HSE06 predicts that Cu substituting for Co (site 1 of 2) in Y5Co2Si (Fmmm) (1 in 8) has a mean density of states in a window of roughly ±0.4 eV centred on EF of 0.677 states/eV per atom. r²SCAN+SOC gives triclinic Ga5 Hf1 Mg2 (P-1) (remark: doubtful) a mean density of states in a window of roughly ±0.4 eV centred on EF of 0.333 states/eV per atom. PBEsol gives the point defect As_S (site 1 of 2) in monoclinic S2 Te1 Zn3 (Cc) (1 in 12) (remark: doubtful: the moment doesn't fit the electron count, so bands are partly filled on this k-mesh) a total magnetization of the cell of 0.777 μB and a highest spin moment of any atom of 0.124 μB. rVV10 predicts that the neutral point defect Va_S (site 3 of 5) in trigonal Hf2 Nb1 S10 Zr2 (P-3m1) (45-atom cell, from the pure elements) has an E_form of 4.1 eV.